Calculated properties

r2SCAN+rVV10 gives one Ar atom in Y2O3 in the amorphous state (at one cell's bottleneck, in a ring of 5 Y and 5 O atoms, centred 1.91 Å from the nearest atom of the undisturbed glass, closest contact Ar to O 2.38 Å) (remark: a learned potential made the glass; bonds of the glass change) a length of the hop over the barrier of 4.1 Å, a largest net move of an atom of the glass in the hop over the barrier of 1.2 Å, a barrier of that single hop from its shallower side (at coarser settings) of 0.92 eV and a barrier of that single hop from its deeper side (at coarser settings) of 1.93 eV. r2SCAN-D4/SMD//B3LYP-D4 gives hydrolysis of the Zr-O bond of ZrF3-OSi(OH)3 under acidic conditions with H3O⁺ in aqueous solution (cluster model of a silicate of Zr) (reactants plus 3 explicit H2O, etchant conc. 1 M, hydrolysis route) (remark: this method missed its lab check; includes the metal's uptake of water; the metal may hold too few waters; forms with a further bridge, which can be much lower, were left out) a Gibbs energy of the reactant complex relative to the separated reactants (25 °C) of -41.4 kJ/mol, a Gibbs energy of the transition state relative to the separated reactants (Zr-O breaks, 25 °C) of -28.0 kJ/mol and a Gibbs energy of the product complex relative to the separated reactants (25 °C) of -47.0 kJ/mol.